First-principles data

Gd2Mo3O12 in C2/c; r²SCAN+U with independent particles and r²SCAN+U's gap; constringence: 16.3; polarization anisotropy of the absorption onset: 0.03 eV; electronic contribution to the relative permittivity at the independent-particle level: 4.93; abs. coeff. (589 nm): 0.00 per μm; photovoltaic efficiency limit for an absorber thickness of 100 nm: 0.2 %
byströmite (MgSb<sub>2</sub>O<sub>6</sub>); r²SCAN with independent particles and HSE06's gap; constringence: 36.6; polarization anisotropy of the absorption onset: 0.86 eV; electronic contribution to the relative permittivity at the independent-particle level: 3.58; photovoltaic efficiency limit for an absorber thickness of 500 nm: 0.1 %; abs. coeff. (589 nm): 0.00 per μm
spinel Ni<sub>2</sub>GeO<sub>4</sub>; r²SCAN+U with independent particles and r²SCAN+U's gap; constringence: 20.5; electronic contribution to the relative permittivity at the independent-particle level: 4.30; abs. coeff. (589 nm): 0.00 per μm; photovoltaic efficiency limit for an absorber thickness of 50 nm: 0.1 %
hexagonal GaYO<sub>3</sub> in P6<sub>3</sub>cm; r²SCAN with independent particles and HSE06's gap; constringence: 43.3; polarization anisotropy of the absorption onset: 0.14 eV; electronic contribution to the relative permittivity at the independent-particle level: 3.64; photovoltaic efficiency limit for an absorber thickness of 500 nm: 0.0 %; abs. coeff. (589 nm): 0.00 per μm
TiLi<sub>2</sub>TeO<sub>6</sub> in Pnn2; r²SCAN with independent particles and HSE06's gap; constringence: 29.6; polarization anisotropy of the absorption onset: 0.17 eV; electronic contribution to the relative permittivity at the independent-particle level: 3.88; photovoltaic efficiency limit for an absorber thickness of 500 nm: 0.0 %; abs. coeff. (589 nm): 0.00 per μm
TaCsSBr<sub>4</sub> in C2; r²SCAN with independent particles and HSE06's gap; constringence: 14.0; polarization anisotropy of the absorption onset: 0.78 eV; electronic contribution to the relative permittivity at the independent-particle level: 3.94; photovoltaic efficiency limit for an absorber thickness of 500 nm: 1.4 %; abs. coeff. (589 nm): 0.00 per μm
SrN<sub>6</sub> in Fddd; r²SCAN with independent particles and HSE06's gap; constringence: 25.4; polarization anisotropy of the absorption onset: 0.23 eV; electronic contribution to the relative permittivity at the independent-particle level: 3.38; photovoltaic efficiency limit for an absorber thickness of 500 nm: 0.0 %; abs. coeff. (589 nm): 0.00 per μm
rutile TiO<sub>2</sub> in P4<sub>2</sub>/mnm; r²SCAN with independent particles and HSE06's gap; constringence: 16.3; polarization anisotropy of the absorption onset: 0.08 eV; electronic contribution to the relative permittivity at the independent-particle level: 5.96; photovoltaic efficiency limit for an absorber thickness of 500 nm: 0.3 %; abs. coeff. (589 nm): 0.00 per μm; vs experimental value: electronic permittivity 7.37 (rutile, weighted mean over directions)
Al<sub>4</sub>Ga<sub>2</sub>O<sub>9</sub> in P-3c1; r²SCAN with independent particles and HSE06's gap; constringence: 75.6; polarization anisotropy of the absorption onset: 0.06 eV; electronic contribution to the relative permittivity at the independent-particle level: 3.15; photovoltaic efficiency limit for an absorber thickness of 500 nm: 0.0 %; abs. coeff. (589 nm): 0.00 per μm
ordered ZnSe<sub>0.2</sub>S<sub>0.8</sub> in I-4m2; r²SCAN with independent particles and HSE06's gap; constringence: 17.9; polarization anisotropy of the absorption onset: 0.08 eV; electronic contribution to the relative permittivity at the independent-particle level: 5.40; photovoltaic efficiency limit for an absorber thickness of 500 nm: 2.8 %; abs. coeff. (589 nm): 0.00 per μm
M-fergusonite NbLuO<sub>4</sub>; r²SCAN with independent particles and HSE06's gap; constringence: 36.7; polarization anisotropy of the absorption onset: 0.21 eV; electronic contribution to the relative permittivity at the independent-particle level: 4.54; photovoltaic efficiency limit for an absorber thickness of 500 nm: 0.0 %; abs. coeff. (589 nm): 0.00 per μm
garnet-type Sc<sub>2</sub>Sr<sub>3</sub>Ge<sub>3</sub>O<sub>12</sub>; r²SCAN with independent particles and HSE06's gap; constringence: 48.2; polarization anisotropy of the absorption onset: 0.00 eV; electronic contribution to the relative permittivity at the independent-particle level: 3.30; photovoltaic efficiency limit for an absorber thickness of 500 nm: 0.0 %; abs. coeff. (589 nm): 0.00 per μm